DFT results

VPt5Ni6 (Immm, No. 71), (001) face, 11.3 Å slab
functional: DFT-PBEsol
surface energy: 2.25 J/m²

In2MnHf2S6 (C2/m, No. 12)
functional: DFT-r2SCAN
volume: 24.0 Å³ per atom

K2BC3N3 (Fdd2, No. 43)
functional: r2SCAN+rVV10
volume: 17.3 Å³ per atom

β-nickel(II) pyrophosphate, (110) face, 9.9 Å slab
functional: DFT-PBEsol
remark: not the ground state
largest spin moment on one atom: 1.635 μB

InAl3N2As2 (P3m1, No. 156), (11-20) face, 3.6 Å slab
functional: DFT-r2SCAN
electron affinity: 3.42 eV

InAl5N4P2 (Cm)
functional: TASK
density of states within about 0.4 eV of the Fermi level: 0.015 states/eV per atom

CaMnCl4, Cr substituting for Mn in a sheet, 1 in 6
functional: DFT-PBEsol
net spin moment of the cell: 29 μB
largest spin moment on one atom: 4.463 μB

Rb2NbBr2I4 (C2/m, No. 12), Te on the I site (3-fold site), site fraction 1/16
functional: r2SCAN+SOC
remark: doubtful: it includes the strain energy of another functional's geometry
substitution energy: 0.70 eV

Ga4AlAsSb4 (Cm, No. 8), (010) face, 6.4 Å slab
functional: DFT-PBEsol
computed band gap: 0.00 eV

In5GaTe4Se2 (P3m1, No. 156), neutral Se-site vacancy (next to 6 In), periodic cell with 36 atoms
functional: DFT (LDA)
density of states within about 0.4 eV of the Fermi level: 0.351 states/eV per atom

tetragonal barium molybdate, Ni on the Mo site, site fraction 1/4
functional: DFT-HSE06
computed widest gap near the Fermi level: 1.785 eV
computed gap between filled and empty levels: 1.785 eV
net spin moment of the cell: 4 μB
largest spin moment on one atom: 1.205 μB
experiment: undoped BaMoO4 (scheelite, I41/a): optical gap = 4.47 eV (powder, ball-milled 30 min at 850 rpm, crystallite size 27 nm, UV-Vis absorption)

Hf3ZrC2N2 (R3m), (11-20) surface, 4.8 Å film
functional: vdW-DF-cx
density of states within about 0.2 eV of the Fermi level: 0.344 states/eV per atom